Simulation summary

We ran r²SCAN+rVV10 on YMnInTe₃ (P2₁/m) and found that its number of 5s electrons per tellurium atom in filled states is 1.8, its VBM-referenced center of mass of the occupied Te 5s partial DOS is -11.17 eV, its number of 5p electrons per tellurium atom in filled states is 4.6 and its VBM-referenced center of mass of the occupied Te 5p partial DOS is -2.67 eV. When Mo3Ir5 (Amm2) is calculated with r²SCAN, the number of 4d electrons per molybdenum atom in filled states is 5.2, the occupied Mo 4d band centre relative to EF is -3.14 eV, the number of 5d electrons per iridium atom in filled states is 7.8 and the occupied Ir 5d band centre relative to EF is -3.86 eV. When K₂ScSi₄O₁₀F (I4/m) is calculated with r²SCAN, the number of 3p electrons per potassium atom in filled states is 6.0, the VBM-referenced center of mass of the occupied K 3p partial DOS is -11.11 eV, the number of 3d electrons per scandium atom in filled states is 1.1, the VBM-referenced center of mass of the occupied Sc 3d partial DOS is -3.00 eV, the number of 3p electrons per silicon atom in filled states is 0.9 and the VBM-referenced center of mass of the occupied Si 3p partial DOS is -4.69 eV. When LaSc₃Al₈ (R3m) is calculated with r²SCAN, the number of 5d electrons per lanthanum atom in filled states is 2.7, the occupied La 5d band centre relative to EF is -2.12 eV, the number of 4f electrons per lanthanum atom in filled states is 0.2, the occupied La 4f band centre relative to EF is -1.38 eV, the number of 3d electrons per scandium atom in filled states is 1.8 and the occupied Sc 3d band centre relative to EF is -1.39 eV.